Simulation summary

triclinic HgZn<sub>7</sub>Ti<sub>8</sub>N<sub>16</sub> (P1) | r²SCANh | E<sub>form</sub>: -1.02 eV atom⁻¹
hexagonal TiCoSi (P-62m) | r2SCAN meta-GGA | E<sub>form</sub>: -0.74 eV atom⁻¹
tetragonal BaAuGa<sub>2</sub>Ge(103) surface (I4mm) | r2SCAN meta-GGA (remark: on the GaGe side of (103), O next to Ba, H to Ge) | E<sub>FS</sub>(H<sub>2</sub>O dissociation, adjacent fragments, r²SCAN): -0.78 eV
monoclinic Mg<sub>31</sub>Ru<sub>32</sub>SbP<sub>32</sub> (Cm) | GGA-PBEsol | cell volume per atom: 14.5 Å^3/atom
cubic copper(I) tetrathiophosphate (Cu<sub>3</sub>PS<sub>4</sub>) (P-43m), without spin polarization | r2SCAN meta-GGA | theoretical E<sub>g</sub> (direct): 0.83 eV
TeSeO4 (Ima2), Ga on Te's site | the study of a defect (r²SCAN, against HSE06's band edges) | formation energy of the defect with the Fermi level at mid-gap, under growth conditions that favour it: 0.57 eV | mid-gap defect formation energy minimised over sites and allowed chemical potentials: 0.57 eV
hexagonal NaCuTe (P6<sub>3</sub>/mmc) | r²SCAN+rVV10 | G: 22 GPa | Young modulus: 55 GPa
tetragonal Hg<sub>24</sub>Zn<sub>7</sub>NbSe<sub>32</sub> (I-42m) | r²SCAN+rVV10 | bulk modulus K: 56 GPa
tetragonal NbNi<sub>9</sub>Sn<sub>2</sub> (P4/mmm), interstitial O | r2SCAN meta-GGA | E<sub>b</sub> of one added O atom: 0.65 eV | relaxation volume of one O interstitial: 10.4 Å³ | change in the cell's net magnetic moment due to a single oxygen interstitial: 0.00 Bohr magnetons
Hf<sub>2</sub>CSe MAX phase | r2SCAN meta-GGA | density: 11.73 g/cm³ | formation energy ΔE<sub>cp</sub> relative to the most competing phases: -99 meV atom⁻¹ | E<sub>coh</sub>: 7.02 eV atom⁻¹ | DOS(E<sub>F</sub>): 0.15 per eV per atom
orthorhombic calcium indium sulfide (CaIn<sub>2</sub>S<sub>4</sub>) (Imma) | a fit to the RPA's screening (on r²SCAN's bands) | range-separation parameter: 1.23 Å⁻¹
hexagonal PrMg<sub>5</sub> (P6/mmm), interstitial B | r2SCAN meta-GGA (remark: 4f moments left out) | E<sub>b</sub> of one added B atom: -0.83 eV | relaxation volume of one B interstitial: 1.5 Å³ | change in the cell's net magnetic moment due to a single boron interstitial: 0.00 Bohr magnetons